Simulation summary

r2SCAN+U run on Ba2CoB6O12 [No. 148] finished: 300 K effective density of valence-band states N_V = 4.3e+20 cm^-3, energy separation to the next valence band of the same spin = 0.06 eV, energy distance to the opposite-spin VBM = 0.36 eV
r2SCAN+rVV10 run on C10H18O4Sn2 [No. 2] finished: E_hull = 236 meV per atom, cohesive energy of the solid = 4.32 eV per atom, crystallographic density D_x = 2.15 g cm⁻³, formation enthalpy with spin-orbit coupling = -0.279 eV per atom
r2SCAN+rVV10 run on La7MnCl12 [No. 148] finished: energy separation to the next valence band of the same spin = 0.14 eV
r2SCAN run on Pd3PtGa [No. 62] finished: number of 4p electrons per gallium atom in filled states = 2.0, DOS-weighted average of E − E_F over occupied Ga 4p states = -4.05 eV
r2SCAN run on HfNiGe [No. 216] finished: density-of-states mass of conduction electrons = 2.0 m₀, conduction band effective density of states N_c at room temperature = 7.1e+19 cm^-3, gap to the next-higher conduction band = 1.89 eV, effective mass of holes = 0.70 m₀, hole DOS mass m_dh = 2.9 m₀, 300 K effective density of valence-band states N_V = 1.2e+20 cm^-3
r2SCAN run on NbPt6Cu [No. 123] finished: unsigned quadrupole coupling constant (QCC) of Cu = 10.8 MHz, max. NQR freq. (Cu) = 5.41 MHz
r2SCAN run on NiCuIn3 [No. 74] finished: ε_1 at 633 nm = -8.6, Im(ε) at 633 nm = 21
r2SCAN+U run on RbNp(AsO4)2 [R-3] finished: net magnetization = 0.17 μ_B/atom
r2SCAN run on Fe3NiRh12 [P4/mmm] finished: saturation magnetic polarisation J_s = 0.37 T, Fermi-level spin polarization = -15 %
r2SCAN+rVV10 run on K8SnSb4 [No. 227] finished: nearest-neighbour bond length d(Sn–Sb) = 2.90 angstrom, nearest-neighbour bond length d(K–Sn) = 3.51 angstrom, nearest-neighbour bond length d(K–Sb) = 3.61 angstrom
r2SCAN run on V3Mn2Fe [No. 123] finished: density of states at the Fermi level = 0.52 per eV per atom
r2SCAN+rVV10 run on CaUAs2 [No. 166] finished: centre of gravity of the occupied As 4p states with respect to the top of the valence band = -2.13 eV